DFT results

r2SCAN meta-GGA predicts that chalcopyrite BeSiP2 has an EPC constant λ at a p-type doping level of 0.1 holes/atom (r2SCAN) of 0.48, an ω_log (r2SCAN, 0.1 holes/atom) of 34.2 meV, an anisotropic T_c at a doping of 0.1 holes per atom (r2SCAN) of 3.5 K and a superconducting T_c at 0.1 holes/atom (r2SCAN) of 3.5 K.